DFT results

compound & space group & theory & result \\
\hline
monoclinic Pd$_4$Si$_3$Ge & Pm & GGA-PBEsol & average distance between Ge and its 8 nearest neighbours 2.620 Å; average distance between Si and its 8 nearest neighbours 2.583 Å \\
monoclinic RuNiGeSi & Pm & GGA-PBE & average distance between Ge and its 8 nearest neighbours 2.559 Å \\